First-principles data

At the optB88-vdW//rev-vdW-DF2 level, MoCl₅ adsorbed on Mo(110) with a precoverage of 10.7 NH nm⁻² (in-plane cell area 1.12 nm²) (remark: the same calculation in rev-vdW-DF2 missed its lab check on clean surfaces; the layer rearranges into a higher form than its reference, and a lower one may exist; an adsorbed state may be short-lived; it may split as it lands) shows a change in adsorption energy relative to the clean surface (positive = weaker binding) of 3.16 eV. At the optB88-vdW//rev-vdW-DF2 level, (CH₃)₃CNH₂ adsorbed on Rh(111) with a precoverage of 7.9 NH nm⁻² (in-plane cell area 1.01 nm²) (remark: the same calculation in rev-vdW-DF2 missed its lab check on clean surfaces; it binds differently on the clean surface) shows a change in adsorption energy relative to the clean surface (positive = weaker binding) of 0.83 eV.